Calculated properties

compound & symmetry & functional & remark & computed exciton binding energy E$_b$ accounted for in the optical band gap [eV] \\
\hline
Al$_2$CTe & I-42d, tetragonal & the Wannier-Mott model (on r²SCAN's masses and permittivity) & by the Wannier-Mott model & 0.03 \\
YGaN$_2$ & Pmc2$_1$, orthorhombic & the Wannier-Mott model (on r²SCAN's masses and permittivity) & by the Wannier-Mott model & 0.07 \\
MgHg3S4 & I-42m & the Wannier-Mott model (on r²SCAN's masses and permittivity) & by the Wannier-Mott model & 0.02 \\
chalcopyrite magnesium silicon phosphide & - & the Wannier-Mott model (on r²SCAN's masses and permittivity) & by the Wannier-Mott model & 0.04 \\
InAl$_2$N$_3$ & P6$_3$mc, hexagonal & the Wannier-Mott model (on r²SCAN's masses and permittivity) & by the Wannier-Mott model & 0.09 \\
ZnIn2SnO6 & R3 & the Wannier-Mott model (on r²SCAN's masses and permittivity) & by the Wannier-Mott model & 0.13 \\
ordered In$_{0.5}$Ga$_{0.5}$N & I-42d, tetragonal & the Wannier-Mott model (on r²SCAN's masses and permittivity) & by the Wannier-Mott model & 0.02 \\
Nowotny–Juza lithium zinc phosphide & - & the Wannier-Mott model (on r²SCAN's masses and permittivity) & by the Wannier-Mott model & 0.02 \\
CaMo$_5$O$_8$ & P2$_1$/c, monoclinic & the Wannier-Mott model (on r²SCAN's masses and permittivity) & by the Wannier-Mott model & 0.04 \\
MgAl$_2$GeN$_4$ & I-42m, tetragonal & the Wannier-Mott model (on r²SCAN's masses and permittivity) & by the Wannier-Mott model & 0.16 \\
Hg$_2$ZnS$_3$ & Cmc2$_1$, orthorhombic & the Wannier-Mott model (on r²SCAN's masses and permittivity) & by the Wannier-Mott model & 0.01 \\
CdAlSbS & Pmn2$_1$, orthorhombic & the Wannier-Mott model (on r²SCAN's masses and permittivity) & by the Wannier-Mott model & 0.02 \\
Ag$_3$SbS$_4$ & Pmn2$_1$, orthorhombic & the Wannier-Mott model (on r²SCAN's masses and permittivity) & by the Wannier-Mott model & 0.02 \\